Simulation summary

Cs2MgS4Sn (I-42m, no. 121) / r2SCAN-L / computed band gap E_g 2.65 eV
Hg2PbS6Zn3 (P1, no. 1) / r2SCAN / Hill shear modulus 15.03 GPa / aggregate Young's modulus Y (VRH) 41.66 GPa / Poisson's ratio (Voigt–Reuss–Hill average) 0.386 / longitudinal wave speed c_L in a polycrystal 3.730 km s⁻¹ / S-wave velocity of the polycrystalline material 1.607 km s⁻¹
LuYMg6 (P4/mmm) / LDA (VWN) (remark: doubtful) / density of states within about 0.2 eV of the Fermi energy 0.901 states/eV per atom
CsIO2 (C2/c, no. 15) / r2SCAN / computed direct band gap 2.227 eV